Calculated properties

Ta2VN3 (Ima2) by DFT-HSE06 (remark: doubtful: it includes the strain energy of another functional's geometry) → ΔEf -1.19 eV per atom
Ag2ZnSiSTe3 (Cm) by DFT-PBEsol → ΔEf -0.18 eV per atom
BaSr3Au4Sn2 (C2) by SevenNet-l3i5 (machine-learned potential) → ΔEf -0.75 eV per atom
ZrPt6Al (P4/mmm) by DFT-PBEsol → ΔEf -0.90 eV per atom
LaTiTaO6 (P-31c) by r2SCAN+D3(BJ)-ATM → ΔEf -3.47 eV per atom
BaSr3Ag4Sb4 (C2/m) by PET-OMat-S (machine-learned potential) → ΔEf -0.74 eV per atom
Sr2Pt2Cd (Immm) by DFT-HSE06 (remark: doubtful: it includes the strain energy of another functional's geometry) → ΔEf -0.80 eV per atom
CdVO3 (Cmcm) by DFT-r2SCAN → ΔEf -2.10 eV per atom
ScAs3Te6 (R3m) by vdW-DF-cx → ΔEf -0.31 eV per atom
YRu2Ga2C (P4/mmm) by optPBE-vdW → ΔEf -0.41 eV per atom
Ag2Pb2S3 (C2/m) by PET-OMAD-S (machine-learned potential) → ΔEf -0.29 eV per atom
Sr2CaS3 (P-3m1) by SOGGA → ΔEf -2.13 eV per atom